r²SCAN+SOC + Boltzmann transport with a constant mean free path run on Ni3Sn4 [C2/m], r2SCAN structure, axes b < c < a (remark: the same calculation in r2SCAN missed its lab check; so anisotropic that a polycrystal's value can lie far from the mean) finished: ordinary weak-field Hall coefficient at 295 K (negative if electron-like) (averaged over directions) = 3.46 ×10⁻¹⁰ m³/C